Calculated properties

## α-quartz germanium(IV) oxide, P-on-Ge substitution neighboring an Al-on-Ge substitution, charge 0, atom: Al with 4 O at 1.72 to 1.81 Å, part of the defect
HSE06 ΔSCF on r2SCAN geometries results
remark: such values missed their lab check, which had only other elements
core-level Al 2p binding-energy shift (relative to Al on Ge's site at charge -1): 1.10 eV

## alpha-Al2O3 (R-3c), Hf on Al's site next to a vacancy of O, charge +1, atom: Al with 5 O at 1.84 to 1.99 Å, 1.9 Å from the defect
r2SCAN ΔSCF results
remark: such values missed their lab check, which had only other elements
core-level Al 2p binding-energy shift (relative to the perfect crystal): -0.28 eV
initial-state part of the Al 2p shift (relative to the perfect crystal): 0.28 eV
final-state (screening) part of the Al 2p shift (relative to the perfect crystal): -0.56 eV